According to r2SCAN-L, rock salt indium monoselenide has a calculated band gap of 0.0 eV. Experimentally, InSe (phase not stated) has a band gap of 1.32 eV (0 K).
According to DFT (PBEsol), AlInGa2Sb3As [Cm] has a Voigt–Reuss–Hill shear modulus of 28.89 GPa, a Hill-averaged Young's modulus of 73.26 GPa, a ν$_H$ of 0.268, a calculated Vickers hardness (empirical relation) of 4.363 GPa, a polycrystalline longitudinal elastic wave velocity v$_l$ of 4.162 km/s and a polycrystalline transverse sound velocity of 2.344 km/s.
At the HSEsol level, Mn2Pt3Cu [P4/mmm] shows a volume of 14 A^3/atom.
At the DFT (LDA) level, GaInAg$_2$O$_4$ [R$\bar{3}$m] ((2+2) SL) (remark: doubtful: it includes the strain energy of another functional's geometry) shows an E$_f$ of -1.3 eV atom⁻¹.